Calculated properties

Within r2SCAN, PbNbF7 [P21/m] is found to have a hole mass (at 6° from [10−1]) of 1.5 m_e, a hole mass (at 25° from [101]) of 3.9 m_e and a hole mass (along b) of 5.7 m_e. Within r2SCAN+U, Ca4U2O9 [P-3c1] is found to have a net magnetic moment of 0.00 μB/atom. Within r2SCAN, RhIr4Al5 [P4/mmm] is found to have an electrons per atom (filled shells, Rh 4d) of 8.5, a band centre from the Fermi level (filled shells, Rh 4d) of -3.70 eV, an electrons per atom (filled shells, Ir 5d) of 8.2, a band centre from the Fermi level (filled shells, Ir 5d) of -4.19 eV, an electrons per atom (filled shells, Al 3p) of 2.1 and a band centre from the Fermi level (filled shells, Al 3p) of -5.59 eV. Within r2SCAN+U, MnAl2O4 spinel [Fd-3m] is found to have a distance to the next valence band of its spin of 0.00 eV. ordered Mg0.5Zn2.5Pt [Immm] was studied in r2SCAN, where its states at Fermi level with spin-orbit coupling equals 0.29 per eV per atom and its cohesive energy with spin-orbit coupling equals 2.80 eV/atom. Within r2SCAN, cubic Sr2MgWO6 is found to have an electrons per atom (filled shells, W 5d) of 3.1, a band centre from the valence band top (filled shells, W 5d) of -4.34 eV, an electrons per atom (filled shells, O 2p) of 5.1 and a band centre from the valence band top (filled shells, O 2p) of -2.22 eV. HfV2Se6 [C2/m] was studied in r2SCAN+rVV10, where its field gradient Vzz (Hf) equals -11.6 ×10²¹ V/m², its field gradient's asymmetry (Hf) equals 0.88, its quadrupole coupling size (Hf) equals 948 MHz, its highest NQR line (Hf) equals 186 MHz, its field gradient Vzz (V) equals -3.52 ×10²¹ V/m² and its field gradient's asymmetry (V) equals 0.39. KNa2NiO2 [P21/c] was studied in r2SCAN, where its electron density of states mass equals 24 m_e, its effective density of conduction states at 300 K equals 3e+21 per cm³, its distance to the next conduction band of its spin equals 0.00 eV, its hole mass equals 18 m_e, its hole density of states mass equals 12 m_e and its effective density of valence states at 300 K equals 1e+21 per cm³. Within r2SCAN, Mg2Rh4SnGe [P4/mmm] is found to have an interband ε2 (0.5 eV) of 20, an interband ε2 (0.75 eV) of 25, an interband ε2 (1 eV) of 23, an interband ε2 (1.25 eV) of 21, an interband ε2 (1.5 eV) of 18 and an interband ε2 (2 eV) of 15. YbPt3Ga2 [P6/mmm] was studied in r2SCAN, where its nearest neighbours (Pt–Ga) equals 2.55 Å and its nearest neighbours (Yb–Ga) equals 3.21 Å. Within r2SCAN shifted to the HSE06 gap, Sr3ErRhO6 [R-3c] is found to have a refractive index at 589 nm (across c) of 2.03 and a refractive index at 589 nm (along c) of 2.16. Within r2SCAN+rVV10, BaSn2Bi [Cmcm] is found to have an electrons per atom (filled shells, Bi 6s) of 1.8, a band centre from the Fermi level (filled shells, Bi 6s) of -10.60 eV, an electrons per atom (filled shells, Bi 6p) of 3.6 and a band centre from the Fermi level (filled shells, Bi 6p) of -2.19 eV. Sr2AcNpN4 [P2/m] was studied in r2SCAN, where its distance to the next valence band of its spin equals 0.28 eV. Within r2SCAN+rVV10, CsYAs2S7 [C2] is found to have an energy above hull of 54 meV/atom, a cohesive energy of 3.83 eV/atom and a density of 3.19 g/cm³. Within r2SCAN+rVV10, C12H20N4O12P4 [P-1] is found to have a bulk modulus of 23 GPa. CaHfIr2Al [I-4m2] was studied in r2SCAN (remark: metallic, and in good metals electrons carry most of the heat), where its electronic thermal conductivity by Wiedemann Franz at 300 K equals 28 W/(m K), its bulk over shear modulus equals 3.51, its longitudinal sound speed equals 4.15 km/s, its transverse sound speed equals 1.88 km/s, its mean sound speed equals 2.12 km/s, its Debye temperature equals 233 K and its minimum lattice thermal conductivity equals 0.60 W/(m K).